DFT results

AgAu$_{2}$ in Pnma, no. 62 by DFT-PBEsol → DOS within ~0.4 eV of E$_{F}$ 0.273 states/eV per atom
Y2Pd3Ga4Al in P-4m2, neutral Al-on-Ga antisite (site 1 of 3), 30-atom cell by DFT-r2SCAN → DOS within ~0.4 eV of E$_{F}$ 0.467 states/eV per atom